First-principles data

Compound, Space group, System, Theory, Remark, Result
MnPd12Au3, #123, -, r²SCAN+rVV10, doubtful, spin polarisation near the Fermi level -10.41 %
CrSi4P4, #1, "lead replacing phosphorus (site 1 of 4), site fraction 1/16", TASK, "doubtful: the average over energy may be far from the value at the Fermi level itself, and can even change the other way", spin polarisation near the Fermi level -83.96 %
Mn2RhAuSb2, #115, -, LAK, -, spin polarisation near the Fermi level 30.81 %; largest spin moment on one atom 4.216 μB
CsNi2F6, #141, "neutral cesium vacancy, calculated in a cell of 36 atoms", HSE, -, spin polarisation near the Fermi level 99.80 %; net spin moment of the cell 11 μB
CaCu2O3, #59, "nickel replacing calcium, site fraction 1/8", r²SCAN, doubtful, spin polarisation near the Fermi level 6.67 %; net spin moment of the cell 3.541 μB
NbMoCo4, #187, "iridium replacing cobalt (site 2 of 3), site fraction 1/24", GGA-PBEsol, -, spin polarisation near the Fermi level -2.76 %; net spin moment of the cell 4.203 μB; largest spin moment on one atom 0.380 μB
ScCoCuSn, #216, "neutral cobalt-on-copper antisite defect, calculated in a cell of 32 atoms", GGA-PBEsol, -, spin polarisation near the Fermi level -2.16 %; net spin moment of the cell 1.235 μB; largest spin moment on one atom 0.473 μB
Mg7TiH16, Fm-3m, "neutral Mg vacancy (site 2 of 2), 24-atom cell", BLYP, doubtful, spin polarisation near the Fermi level 49.35 %